Calculated properties

Formula & Space group & Case & Theory & Remark & Result \\
\hline
triclinic GeSiS2Se2 & P1 & P1 order with 58% unlike pairs & optB88-vdW & doubtful: it includes the strain energy of another functional's geometry & configurational energy relative to the ordered C2 structure containing 67% unlike pairs 1.618 meV atom⁻¹ \\
trigonal ZrHf2S4Se2 & P3m1 & -1% biaxial strain in the (0001) plane & PBE+D3(BJ) & - & volume per atom 22.1 Å3/atom \\